First-principles data

[r²SCAN+D4] As1 Au1 Sr1 [P-6m2, hexagonal], at 2 GPa: DOS near EF (about ±0.2 eV) = 0.054 states/eV per atom
[r²SCAN] Au4 Mg1 Sc1 Zn2 [R3m, rhombohedral], R3m order with 75% unlike pairs: DOS near EF (about ±0.4 eV) = 0.351 states/eV per atom, ΔE relative to the R-3m ordered structure (100% unlike pairs) = 14.00 meV per atom
[rev-vdW-DF2] Ge1 O6 Sc2 Zn1 [P-3m1, trigonal]: D_calc = 4.455 g/cm³, average nearest-neighbour interatomic distance = 1.998 Å, unit-cell parameter a = 3.270 Å, c = 13.04 Å, average distance from the Sc site to its 4 nearest neighbors = 1.952 Å
[DFT-LDA] TiMoCo6 [P-6m2], -2% biaxial strain in the (0001) plane: DOS near EF (about ±0.2 eV) = 0.929 states/eV per atom
[HSE] InGa4AlP6 [Pmm2], +3% uniaxial strain along [001]: me* = 0.40 m_0
[GGA-PBEsol] Ge1 Mg6 O8 [Fm-3m, cubic], +1.6% biaxial strain in the (001) plane, other dimensions held: total energy per atom referenced to zero strain = 4.863 meV per atom, mean in-plane normal stress in the tension-positive convention = 5.024 GPa
[GGA-PBEsol] Re1 S3 Se1 W1, 2D sheet, +2% uniaxial strain along a shortest lattice vector: DOS near EF (about ±0.2 eV) = 0.517 states/eV per atom, total energy per atom referenced to zero strain = 3.308 meV per atom, uniaxial membrane stress (negative in compression) = 1.798 N/m
[r²SCAN] Ni2 Pt7 [P-31m, trigonal], spins alternating (0001) planes: DOS near EF (about ±0.4 eV) = 0.919 states/eV per atom, maximum atom-resolved spin moment = 1.188 μ_B
[PBE0-1/3] Mo2 S5 Te3 W2 [P3m1, trigonal], -0.8% uniaxial strain along [11-20]: computed bandgap = 1.60 eV
[PET-OMAD-S (machine-learned potential)] C1 Hf2 Hg1 [Cmcm, orthorhombic]: formation energy = -0.70 eV/atom
[r²SCAN] Au3 Pd4 V1 [Fmmm, orthorhombic]: unit-cell parameter a = 5.687 Å, unit-cell edge length b = 5.692 Å, c = 15.61 Å, D_calc = 14.03 g/cm³, average nearest-neighbour interatomic distance = 2.767 Å
[r²SCAN] W2CoPd4Cu [P4/mmm]: net magnetic moment μ = 0.47 μB per atom
[rev-vdW-DF2] Mo2 Se8 Ta1 W1 [P-6m2, hexagonal], +3% biaxial strain in the (0001) plane: mean atomic volume = 21.9 Å3/atom
[r²SCAN] disodium sulfite [P21/c, monoclinic]: average distance from the Na site to its 4 nearest neighbors = 2.402 Å
[GFN1-xTB (tight binding)] SbB4N5 [I-4] (remark: doubtful: the cell is unstable against strain in DFT): elastic stiffness constant C11 = 313.1 GPa, elastic stiffness constant C12 = 315.1 GPa, elastic stiffness constant C13 = 209.7 GPa, elastic stiffness constant C33 = 475.1 GPa, elastic stiffness constant C44 = 115.3 GPa
[HSE] B4 Ru1 U1 [Cmmm, orthorhombic], +3% uniaxial strain along [001], other dimensions held: DOS near EF (about ±0.4 eV) = 0.316 states/eV per atom